rutile vanadium(IV) oxide, -0.75% uniaxial deformation along [110]; DFT-LDA; density of states within about 0.2 eV of the Fermi level 0.564 states/eV per atom; spin polarisation near the Fermi level 74.90 %; largest spin moment on one atom 0.956 μB
TlHBr2 in #140; HSE06 hybrid DFT; computed smallest direct gap 3.457 eV; shear modulus (Hill average) 5.86 GPa; Young's modulus (Hill average) 15.36 GPa; elastic constant C11 23.65 GPa; elastic constant C12 14.16 GPa; elastic constant C13 8.80 GPa
Ga2Pt4TaSc in #187; MACE-MPA-0 (machine-learned potential); shear modulus (Hill average) 48.23 GPa; Young's modulus (Hill average) 132.8 GPa; elastic constant C11 255.3 GPa; elastic constant C12 160.8 GPa; elastic constant C13 120.5 GPa; elastic constant C33 298.1 GPa
ZrCd2Sb in I-4m2; PET-OMAD-S (machine-learned potential); bulk modulus 86 GPa
MnSrP in #129, external pressure of 4.5 GPa; DFT-LDA; net magnetic moment 0.48 μB per atom
Ir4La2GeSi3 in #115, (001) in-plane biaxial strain of -1.2%; PET-OMat-S (machine-learned potential); volume 17.8 Å³ per atom
Rh2CaBaO8 in #5; r2SCAN meta-GGA; net magnetic moment 0.17 μB per atom
Al2CoIr in #123; r2SCAN meta-GGA; density 10.19 g/cm³; mean distance to the nearest neighbour 2.503 Å; lattice constant a 2.930 Å; lattice constant c 5.791 Å; mean distance from the Al site to its 14 nearest neighbours 2.696 Å